Simulation summary

cyclo[CH2CH2CH2CH2CH2CH2] adsorbed on Mo/N-terminated β-Mo2N(001) was studied in r2SCAN+rVV10//rev-vdW-DF2 (remark: the same calculation in rev-vdW-DF2 missed its lab check), where its ΔE_ads (negative for stable adsorption) equals -0.82 eV and its formation energy with CH4(g) and H2(g) as reference states equals 3.52 eV.

An O atom (bonded to 2 In and 1 Ga; 2.40 Å from the defect) at interstitial H (charge +1; as a hydroxyl; nearest metals Zn at 2.5 Å, In at 2.7 Å, In at 2.8 Å, In at 3.2 Å and In at 3.2 Å) in amorphous In-Ga-Zn oxide (In:Ga:Zn = 2:1:1) was studied in r2SCAN meta-GGA (remark: such values missed their lab check; a learned potential made the glass), where its C_Q(¹⁷O) equals 3.95 MHz and its quadrupolar asymmetry parameter ηQ equals 0.38.

Within r2SCAN meta-GGA, an O atom (bonded to 2 In, 1 Ga and 1 Zn; 3.21 Å from the defect) at an O vacancy holding one H (charge +1; as H on metal; the missing O was bonded to 3 In and 1 Zn; nearest metals In at 1.9 Å, In at 2.5 Å, In at 2.5 Å, Zn at 2.6 Å and In at 3.3 Å) in amorphous mixed oxide of indium, gallium and zinc in the atomic proportions 5:1:3 (remark: such values missed their lab check; a learned potential made the glass; includes a lasting rearrangement of the glass) is found to have a C_Q(¹⁷O) of -1.34 MHz and a quadrupolar asymmetry parameter ηQ of 0.86.

the P-decorated Σ9 (221)[1-10] symmetric tilt grain boundary in fcc Ir (interstitial solute, N/A = 2.25 nm⁻²) was studied in PBEsol + Landauer transport (remark: the same calculation in r2SCAN missed its lab check on pure metals' clean boundaries; may not be converged), where its ΔγGB (specific resistance change from the clean GB) equals 0.060 fΩ m², its Sharvin-corrected specific resistance equals 0.671 fΩ m², its average reflection probability R equals 57.0 % and its Landauer conductance per unit cross-sectional area equals 0.8500 ×10¹⁵ S/m².